Calculated properties

* Zr3GeO8 in P-43m: hybrid DFT (HSE06) (remark: doubtful: the cell and its end members may not have kept one structure) energy of mixing ΔE_mix (reference states: GeO2 and ZrO2, both in space group Pbcn) -41.75 meV per atom